crystal & symmetry & theory & remark & surface energy σ [J/m^2] \\
\hline
Ge$_{15}$RuSe$_8$Te$_8$(-311) slab & #1 & r2SCAN & may be polar & 0.2 \\
AlN$_2$Ti(001) slab & #123 & r2SCAN & - & 1.4 \\